* wurtzite GaN (0001) slab model (space group P63mc, 6 cation layers, no substrate), (2×2) surface cell, OH⁻ on the positive face and H⁺ on the negative face, 4 of each added per 35 Å²: r²SCAN+rVV10 (remark: not checked against measurements; the relaxation didn't fully converge) average O–cation bond length for O coordinated by 4 cations in the film interior 2.10 Å, mean Bader charge on O with 4 cation neighbors, film interior -1.31 e
* freestanding Hf0.5Zr0.5O2 membrane with (100) faces and 6 cation layers, derived from the monoclinic P21/c polymorph, alternating Hf and Zr planes, 1 O per surface per 27 Å² cell replaced by 2 F each: r²SCAN+rVV10 (remark: not checked against measurements) average metal–oxygen bond distance for surface O bonded to 4 cations 2.22 Å, mean Bader charge of 4-coordinate oxygen at the surface -1.37 e